Computed values

We ran r²SCAN ΔSCF on r²SCAN+rVV10 geometries on a C atom (bonded to 3 H and N; one of 4 alike) of intact adsorbed SiMe2(NMe2)2 on non-crystalline Al2O3 carrying 7.2 fluorine atoms per nm² of surface (at a coverage of 0.90/nm²) (remark: its lab check passed, but had no case like this; one small patch, and a learned potential made the glass; the surface is metastable, as it has a lower form) and found that its C 1s BE (vs. E_vac of the adsorbate-free surface, one-point calibration to experiment) is 292.56 eV.
When grain-boundary diffusion of Co along the (10-12)[1-210] symmetric tilt boundary of hcp Ru is calculated with RPBE (remark: the same calculation in r2SCAN missed its lab check), the segregation energy referenced to the solute's lowest-energy site in bulk Ru (negative values favor segregation) is -0.46 eV.